Simulation summary

* α-cristobalite SiO2(101) with 4.9 single silanols per nm², reaction O-H* + BF3 → O-BF2* + HF (first ligand exchange), 1.63 nm² cell: transition-state theory on HSE06-D3(BJ)//r2SCAN+rVV10 with a ωB97M-V cluster correction (remark: r2SCAN+rVV10 missed its lab check on barriers) log10 of the rate constant of crossing the barrier in s⁻¹ (from the adsorbed state, 300 °C) 6.1, log10 of the rate constant of crossing the barrier in s⁻¹ (from the adsorbed state, 400 °C) 6.9
* bare germanium (001) wafer surface, 2×1 reconstructed, reaction Sb(CH3)3(g) → Sb(CH3)2* + CH3* (dissociative adsorption; the two halves go to facing atoms of two dimer rows) at whichever two nearby dimer atoms give the lowest path (bare Ge and bare Ge), 2.56 nm² supercell: transition-state theory on r2SCAN+rVV10 (remark: this method missed its lab check on barriers) log10 of the rate constant of crossing the barrier in s⁻¹ (from the adsorbed state, 300 °C) 2.4, log10 of the rate constant of crossing the barrier in s⁻¹ (from the adsorbed state, 400 °C) 3.9, log10 of the rate constant of crossing the barrier in s⁻¹ (from the adsorbed state, 500 °C) 4.9